crystal  system  theory  remark  result
W (tungsten)  migration of the Cu_W–V_W pair, path: the lowest for long-range travel  PBEsol  this method missed its lab check  activation energy for migration under hydrostatic strain, volume change -1.5% 1.762 eV; activation energy for migration under hydrostatic strain, volume change +1.5% 1.759 eV; lowest migration barrier over all orientations under -2% biaxial strain in the (110) plane 1.663 eV; lowest migration barrier over all orientations under +2% biaxial strain in the (110) plane 1.666 eV; Em under [100] uniaxial stress at -1% strain (most favourable orientation) 1.749 eV; Em under [100] uniaxial stress at +1% strain (most favourable orientation) 1.746 eV
beta-silicon nitride  migration of the Mg interstitial, path: the lowest for long-range travel along one line, charge +2  r2SCAN  not checked against measurements  activation energy for migration under hydrostatic strain, volume change -1.5% 0.103 eV; activation energy for migration under hydrostatic strain, volume change +1.5% 0.100 eV; activation energy for migration under -2% biaxial strain in the (001) plane 0.125 eV; activation energy for migration under +2% biaxial strain in the (001) plane 0.080 eV; activation energy for migration with uniaxial stress along [100] giving -1% strain 0.102 eV; activation energy for migration with uniaxial stress along [100] giving +1% strain 0.096 eV